According to r²SCAN, cubic Li2MgIn [Fm-3m] has a density of states within about 0.2 eV of the Fermi level of 0.283 states/eV per atom, a mean Fermi velocity of 10.58 10⁵ m/s, a Drude plasma energy (mean over directions) of 6.738 eV and a resistivity times mean free path, ρλ (mean over directions) of 11.61 10⁻¹⁶ Ω m².

According to GGA-PBEsol, rhombohedral SrCa3Pt6Cu2 [R3m] has a bulk modulus of 128 GPa.

According to GAM, tetragonal NiCuAs [P4/nmm] (on the lattice of NiZnAs) has a density of states within about 0.2 eV of the Fermi level of 0.722 states/eV per atom.

At the SG4 level, BaSnF4 [Amm2] (on the lattice of BaGeF4) shows a static permittivity of 10.7.

At the PBEsol+D3(BJ) level, InGa3Sb4 [P-4m2] (remark: doubtful: the gap is so narrow that the bands may be crossed or inverted) shows a calculated band gap of 0.03 eV. When Ga0.75In0.25Sb (alloy, F-43m) is measured, the band gap is 0.5 eV (polycrystal, 300 K, electrical and optical).

According to HSE, monoclinic Cs2Rb2Au2HCl [P2/m] has a highest zone-centre vibration of the computed cell of 483.6 cm⁻¹ and an energy of mixing from Cs4Au2HCl and Rb4Au2HCl in the P2/m structure of 3.468 meV/atom.

At the HSE level, monoclinic Ta2V2CN [Pm] shows a density of states within about 0.2 eV of the Fermi level of 0.410 states/eV per atom.

At the r2SCAN+D3(BJ) level, rhombohedral LiAl2BiO6 [R3] shows an energy of formation of -2.29 eV/atom.

At the r²SCAN level, orthorhombic Ca2Pd2Ag [Immm] shows an electron-phonon coupling constant λ of 0.146 and an electrons' mean free path at 300 K of 24.96 nm.

According to PET-MAD-S 1.6 (machine-learned potential), monoclinic Sr2N2F [C2/c] has a lowest optical phonon at the zone centre (negative if imaginary) of 104.0 cm⁻¹.

At the DFT-LDA level, Y2BiSbTe6 [Pm] shows a hole mass (harmonic mean over directions) of 0.377 m_e.

According to r²SCAN, orthorhombic Li2PbSSe2 [Cmc21] has a lowest optical phonon at the zone centre (negative if imaginary) of 38.87 cm⁻¹.